DFT results

* orthorhombic Hf0.5Zr0.5O2(100) on amorphous SiO2, O vacancy with added H (charge +1; 0.8 Å into the orthorhombic Hf0.5Zr0.5O2 from the interface; nearest its centre are H at 0.0 Å, Zr at 2.0 Å and Hf at 2.0 Å) in a stack: PBEsol on HSE06 geometries (remark: atoms' shifts narrowly missed their lab check; one small model of the interface; the alloy is an ordered stand-in) initial-state Zr 3d binding energy shift due to the defect, for a single atom 2.0 Å from the defect centre 0.63 eV, initial-state Hf 4f binding energy shift due to the defect, for a single atom 2.0 Å from the defect centre 0.48 eV, initial-state O 1s binding energy shift due to the defect, for a single atom 2.4 Å from the defect centre 0.38 eV, initial-state O 1s binding energy shift due to the defect, for a single atom 2.5 Å from the defect centre 0.30 eV, initial-state O 1s binding energy shift due to the defect, for a single atom 2.6 Å from the defect centre 0.30 eV, mean initial-state O 1s core-level shift (CLS) in binding energy due to the defect for 2 atoms at 2.7 Å from its centre 0.25 eV